r²SCAN ΔSCF on r²SCAN+rVV10 geometries run on clean Rh(111), N atom (bonded to O and Co) of intact adsorbed Co(CO)3(NO), θ = 1.01 nm⁻² (remark: not checked against measurements; at best metastable, as a reacted form is lower) finished: N 1s BE shift (adsorbate-free surface WF added, ref. N bound to O and Co in Co(CO)3(NO) gas) = -2.99 eV, initial-state part of the N 1s shift (relative to N bonded to O and Co in gaseous Co(CO)3(NO), after adding the adsorbate-free surface's work function) = 0.15 eV, final-state (screening) part of the N 1s shift (relative to N bonded to O and Co in gaseous Co(CO)3(NO), after adding the adsorbate-free surface's work function) = -3.14 eV
PBEsol ΔSCF on HSE06 geometries run on Al2SiO5 on GaN(0001), N atom (bonded to 1 Si at 1.79 Å and 3 Ga at 1.98 to 2.03 Å; bonded to the added Si; 1.5 Å into the GaN from the interface at the Ga face (0001) of GaN) at a Ga dangling bond (backed by three N) with Si in place of the Ga (charge +1; spin moment 1 μB; 1.0 Å into the GaN from the interface at the Ga face (0001) of GaN) in a stack (remark: atoms' shifts narrowly missed their lab check; one small model of the interface; the mean of any spin-split line) finished: defect-induced shift in the N 1s binding energy of the same atom = 1.04 eV
HSE06 ΔSCF on r²SCAN+rVV10 geometries run on bare GaAs(110), N atom (in H3N2; bonded to 2 H and N, and to Ga of the surface) of the adsorbed product of the step N2H4 → NHNH2* + H* (N2H4 dissociates at a bond to H), coverage 0.74 per nm² (remark: not checked against measurements; the product may have lower forms) finished: N 1s core-electron binding energy shift (ΔCEBE) relative to N bound to 2 H and N in an isolated N2H4 molecule = -0.67 eV
r²SCAN ΔSCF on r²SCAN+rVV10 geometries run on β-Si3N4 (0001) with surface densities of 6.0 nm⁻² for NH2 and 6.0 nm⁻² for NH, N atom (in C4H13N2Si; bonded to 2 C and Si) of the adsorbed product of the step N-SiH2(NEt2)* + NH2 → N-SiH(NH2)(NEt2)* + H (earlier: SiH2(NEt2)2 binds at N-H and loses NEt2 as HNEt2), θ = 0.67 nm⁻² (remark: not checked against measurements; the product may have lower forms) finished: N 1s chemical shift of binding energy relative to N bonded to 2 C and Si in free-molecule SiH2(NEt2)2 = -1.04 eV, initial-state part of the N 1s shift (relative to N bonded to 2 C and Si in gaseous SiH2(NEt2)2) = -0.27 eV, final-state (screening) part of the N 1s shift (relative to N bonded to 2 C and Si in gaseous SiH2(NEt2)2) = -0.77 eV